Simulation summary

| Formula | Space group | Case | Method | Result | measured |
|---|---|---|---|---|---|
| KLaSn₂O₆ | P4/mmm | - | PBEsol | Voigt–Reuss–Hill shear modulus 87.70 GPa; VRH-averaged elastic modulus E 221.8 GPa; c11 293.7 GPa; c12 77.27 GPa; c13 92.60 GPa | - |
| L12 ZrPt₃ | - | - | SevenNet-l3i5 (machine-learned potential) | Voigt–Reuss–Hill shear modulus 66.15 GPa; VRH-averaged elastic modulus E 180.5 GPa; c11 297.8 GPa; c12 183.1 GPa; c44 72.78 GPa; ν_VRH 0.364 | - |
| KLaBr₄ | P4/mmm | - | PBEsol | Voigt–Reuss–Hill shear modulus 11.49 GPa; VRH-averaged elastic modulus E 29.97 GPa; c11 50.87 GPa; c12 30.77 GPa; c13 11.42 GPa | - |
| TaW₂Mo₁₃ | P4/mmm | - | PBEsol | Voigt–Reuss–Hill shear modulus 129.2 GPa; VRH-averaged elastic modulus E 336.5 GPa; c11 492.6 GPa; c12 179.3 GPa; c13 178.2 GPa; c33 493.4 GPa | - |
| LuAu₂Sn | Fm-3m | - | MACE-MPA-0 (machine-learned potential) | Voigt–Reuss–Hill shear modulus 15.13 GPa; VRH-averaged elastic modulus E 43.10 GPa; c11 102.6 GPa; c12 91.45 GPa; c44 28.70 GPa; max. Γ phonon freq. (computed cell) 107.4 1/cm | - |
| Ca₄CdPb₂ | R-3m | - | PET-MAD-S 1.6 (machine-learned potential) | Voigt–Reuss–Hill shear modulus 23.47 GPa; VRH-averaged elastic modulus E 56.98 GPa; c11 65.06 GPa; c12 18.24 GPa; c13 16.14 GPa; c33 67.42 GPa | - |
| ZrPtO₄ | I4₁md | - | MACE-MPA-0 (machine-learned potential) | Voigt–Reuss–Hill shear modulus 58.48 GPa; VRH-averaged elastic modulus E 159.2 GPa; c11 343.5 GPa; c12 45.34 GPa; c13 160.7 GPa; c33 320.9 GPa | - |
| Mg3Al2O6 | R3m | - | SevenNet-l3i5 (machine-learned potential) | Voigt–Reuss–Hill shear modulus 53.59 GPa; VRH-averaged elastic modulus E 144.2 GPa; c11 230.1 GPa; c12 146.9 GPa; c13 91.98 GPa; c33 276.3 GPa | - |
| SbI₃ (antimony triiodide) | C2/m | - | rVV10 | Voigt–Reuss–Hill shear modulus 7.46 GPa; VRH-averaged elastic modulus E 19.17 GPa; ν_VRH 0.284 | - |
| Ti₅Sn | Cmmm | - | r2SCAN | Voigt–Reuss–Hill shear modulus 59.56 GPa; VRH-averaged elastic modulus E 152.9 GPa; ν_VRH 0.283; longitudinal sound velocity v_l (polycrystalline) 5.948 km/s; transverse sound velocity v_t of the polycrystalline aggregate 3.270 km/s; θ_D from the mean sound velocity 415.7 K | - |
| VCo2 | Fd-3m | - | MACE-MPA-0 (machine-learned potential) | Voigt–Reuss–Hill shear modulus 86.42 GPa; VRH-averaged elastic modulus E 221.4 GPa; c11 264.9 GPa; c12 120.2 GPa; c44 97.30 GPa; ν_VRH 0.281 | - |
| CoCuAl | I4mm | - | MACE-MPA-0 (machine-learned potential) | Voigt–Reuss–Hill shear modulus 64.18 GPa; VRH-averaged elastic modulus E 168.6 GPa; c11 188.3 GPa; c12 135.7 GPa; c13 131.5 GPa; c33 184.8 GPa | - |
| Ba₂BiCl | R-3m | - | PET-OMAD-S (machine-learned potential) | Voigt–Reuss–Hill shear modulus 9.44 GPa; VRH-averaged elastic modulus E 24.06 GPa; c11 38.49 GPa; c12 17.11 GPa; c13 13.88 GPa; c33 15.38 GPa | - |
| LuOI (lutetium oxyiodide) | P4/nmm | using the NpOI cell parameters | rVV10 | Voigt–Reuss–Hill shear modulus 18.37 GPa; VRH-averaged elastic modulus E 44.10 GPa; c11 97.22 GPa; c12 10.83 GPa; c13 7.31 GPa | - |
| TaPd5Si | P4/mmm | - | PET-OMat-S (machine-learned potential) | Voigt–Reuss–Hill shear modulus 60.24 GPa; VRH-averaged elastic modulus E 162.3 GPa; c11 229.9 GPa; c12 152.5 GPa; c13 143.5 GPa; c33 259.2 GPa | - |
| fluorite-type stannic oxide | - | - | r2SCAN | Voigt–Reuss–Hill shear modulus 68.28 GPa; VRH-averaged elastic modulus E 186.2 GPa; c11 553.4 GPa; c12 63.74 GPa; c44 17.64 GPa; ν_VRH 0.363 | SnO2 (P42/mnm): Young's modulus 263 GPa (298 K), Poisson's ratio 0.291 (polycrystal, 293 K); SnO2 (rutile, P42/mnm): shear modulus 101.8 GPa |
| HgIn₄P₄Te | R3m | - | PET-OMat-S (machine-learned potential) | Voigt–Reuss–Hill shear modulus 24.63 GPa; VRH-averaged elastic modulus E 63.65 GPa; c11 88.67 GPa; c12 31.85 GPa; c13 28.94 GPa; c33 102.9 GPa | - |
| CoB (cobalt monoboride) | I4₁/amd | - | MACE-MPA-0 (machine-learned potential) | Voigt–Reuss–Hill shear modulus 124.1 GPa; VRH-averaged elastic modulus E 322.1 GPa; c11 344.4 GPa; c12 234.9 GPa; c13 193.1 GPa; c33 470.4 GPa | - |
| Ag₅Cu₃ | Amm2 | - | PET-OMAD-S (machine-learned potential) | Voigt–Reuss–Hill shear modulus 30.12 GPa; VRH-averaged elastic modulus E 83.61 GPa; ν_VRH 0.388; longitudinal sound velocity v_l (polycrystalline) 3.995 km/s; transverse sound velocity v_t of the polycrystalline aggregate 1.709 km/s; θ_D from the mean sound velocity 234.8 K | - |
| HfCo₂NiSi₅ | P3m1 | - | MACE-MPA-0 (machine-learned potential) | Voigt–Reuss–Hill shear modulus 58.45 GPa; VRH-averaged elastic modulus E 157.2 GPa; c11 245.9 GPa; c12 114.5 GPa; c13 132.7 GPa; c33 275.3 GPa | - |
| Mg₄STe₃ | P3m1 | - | PET-OMat-S (machine-learned potential) | Voigt–Reuss–Hill shear modulus 12.05 GPa; VRH-averaged elastic modulus E 32.59 GPa; c11 54.12 GPa; c12 30.20 GPa; c13 26.20 GPa; c33 58.98 GPa | - |
| V₂CrMn | Fm-3m | - | MACE-MPA-0 (machine-learned potential) | Voigt–Reuss–Hill shear modulus 93.22 GPa; VRH-averaged elastic modulus E 246.3 GPa; c11 424.2 GPa; c12 132.4 GPa; c44 68.52 GPa; ν_VRH 0.321 | - |
| RbAlP | C2/m | - | PET-MAD-S 1.6 (machine-learned potential) | Voigt–Reuss–Hill shear modulus 21.50 GPa; VRH-averaged elastic modulus E 52.86 GPa; ν_VRH 0.229; longitudinal sound velocity v_l (polycrystalline) 4.478 km/s; transverse sound velocity v_t of the polycrystalline aggregate 2.654 km/s; θ_D from the mean sound velocity 295.4 K | - |
| GeSi₅C₆ | P-4m2 | - | GFN1-xTB (tight binding) | Voigt–Reuss–Hill shear modulus 132.5 GPa; VRH-averaged elastic modulus E 325.1 GPa; c11 399.1 GPa; c12 58.22 GPa; c13 137.3 GPa | - |
| MnFe₅Ni | R3m | - | MEAM (force field) | Voigt–Reuss–Hill shear modulus 47.81 GPa; VRH-averaged elastic modulus E 131.1 GPa; c11 260.4 GPa; c12 134.6 GPa; c13 114.0 GPa; c33 272.0 GPa | - |
| Cs₂AgCuBr₆ | I4/mmm | - | PBEsol | Voigt–Reuss–Hill shear modulus 8.53 GPa; VRH-averaged elastic modulus E 21.84 GPa; c11 39.68 GPa; c12 20.61 GPa; c13 5.27 GPa; c33 21.31 GPa | - |
| Li2PdBr6 | R-3 | - | PET-OMat-S+D3(BJ) (machine-learned potential) | Voigt–Reuss–Hill shear modulus 10.84 GPa; VRH-averaged elastic modulus E 27.48 GPa; c11 52.19 GPa; c12 11.60 GPa; c13 10.20 GPa; c33 22.64 GPa | - |
| BaSrZrTaO₆ | P4₂/mmc | - | SevenNet-0 (machine-learned potential) | Voigt–Reuss–Hill shear modulus 69.43 GPa; VRH-averaged elastic modulus E 181.1 GPa; max. Γ phonon freq. (computed cell) 683.6 1/cm; energy relative to the ordered F-43m structure -0.925 meV atom⁻¹; ν_VRH 0.304; longitudinal sound velocity v_l (polycrystalline) 6.015 km/s | - |
| Ti2Cu2WRu3 | P4mm | - | SevenNet-0 (machine-learned potential) | Voigt–Reuss–Hill shear modulus 39.18 GPa; VRH-averaged elastic modulus E 110.7 GPa; c11 234.4 GPa; c12 194.7 GPa; c13 202.1 GPa; c33 243.2 GPa | - |
| VCoFe | P4/nmm | - | MACE-MPA-0 (machine-learned potential) | Voigt–Reuss–Hill shear modulus 61.01 GPa; VRH-averaged elastic modulus E 165.3 GPa; c11 224.9 GPa; c12 185.5 GPa; c13 156.2 GPa; c33 259.0 GPa | - |
| Na₅AgAs₂ | R-3m | - | PET-OMat-S+D3(BJ) (machine-learned potential) | Voigt–Reuss–Hill shear modulus 13.43 GPa; VRH-averaged elastic modulus E 35.09 GPa; c11 53.33 GPa; c12 25.84 GPa; c13 10.06 GPa; c33 72.61 GPa | - |
| Ga₂SiSe | Aem2 | - | MACE-MPA-0 (machine-learned potential) | Voigt–Reuss–Hill shear modulus 20.57 GPa; VRH-averaged elastic modulus E 54.32 GPa; max. Γ phonon freq. (computed cell) 315.7 1/cm; energy relative to the ordered I-42d structure 12.96 meV atom⁻¹; ν_VRH 0.320; longitudinal sound velocity v_l (polycrystalline) 4.235 km/s | - |